compound & system & functional & remark & result \\
\hline
rearranged form of bare monoclinic HfO2(001), then modified (O replaced by 2 F: 8.5 per nm²) & recoil ejection of F from the surface, kick along the outward normal to the F atom, which has 3 F-Hf bonds to the surface and lies 2.54 Å below the highest atom, 1.06 nm² cell at 0 K & PBEsol on r²SCAN geometries & not checked against measurements & frozen-atom removal energy (to take neutral F far away with every atom frozen) 7.59 eV \\
clean Si(100)-p(2×2) buckled-dimer surface after addition of 3.4 Br atoms per nm² & recoil ejection of Br from the surface, Br recoil perpendicular to and away from the surface, outermost site, 1 Br–Si surface bond, cell area 1.18 nm², 0 K & PBEsol on r²SCAN geometries & the same calculation in r2SCAN missed its lab check on differences between elements' cohesive energies & frozen-atom removal energy (to take neutral Br far away with every atom frozen) 3.80 eV \\
initially clean Al(111) with 14.5 F atoms added per nm² & recoil ejection of F from the surface, F recoil perpendicular to and away from the surface, outermost site, 1 F–Al surface bond, cell area 0.83 nm², 0 K & r2SCAN & this method missed its lab check on differences between elements' cohesive energies & frozen-atom removal energy (to take neutral F far away with every atom frozen) 7.05 eV \\